DFT (PBEsol) gives dimolybdenum nitride [R-3m] (+3.38% shear strain between [0001] and [1-100]) an average DOS within approximately ±0.2 eV of the Fermi level of 0.561 states/eV per atom, a ⟨v_F⟩ of 4.141 10⁵ m/s, an E_strained − E_unstrained of 4.587 meV/atom and a τ of 3.773 GPa.